PBEsol run on B3As2Sb in P3m1, -1.6% uniaxial strain along [0001] finished: mean transverse strain ε_trans = 0.213 %
PBEsol run on Ba2ZrSnO6 in P4/mmm, #123, -1.5% axial strain in the [001] direction finished: mean transverse strain ε_trans = 0.348 %
PBEsol run on hexagonal MoP, +0.8% axial strain in the [0001] direction finished: mean transverse strain ε_trans = -0.257 %
PBEsol run on TiCrAlC in P3m1, +1.5% uniaxial strain along [0001] finished: mean transverse strain ε_trans = -0.312 %
PBEsol run on Fe2S3 in R-3c, #167, -3% axial strain in the [0001] direction finished: mean transverse strain ε_trans = 0.771 %
PBE+D3(BJ) run on In3GaSe4 in P3m1, #156, +1% axial strain in the [1-100] direction finished: mean transverse strain ε_trans = -0.252 %
PBEsol run on InGaP2 in P3m1, #156, +2% axial strain in the [11-20] direction finished: mean transverse strain ε_trans = -0.501 %
PBEsol run on α-Ti3AlC2, -1.5% axial strain in the [0001] direction finished: mean transverse strain ε_trans = 0.263 %
PBE run on TaNbN2 in P-6, -1.5% uniaxial strain along [0001] finished: mean transverse strain ε_trans = 0.313 %
PBEsol run on TiSiC2 in P63mc, #186, +1.6% axial strain in the [0001] direction finished: mean transverse strain ε_trans = -0.428 %
PBEsol run on YScN2 in P4/mmm, #123, +1% axial strain in the [110] direction finished: mean transverse strain ε_trans = -0.196 %
PBEsol run on NaLiCu2Se2 in P4mm, +1.5% uniaxial strain along [001] finished: mean transverse strain ε_trans = -0.328 %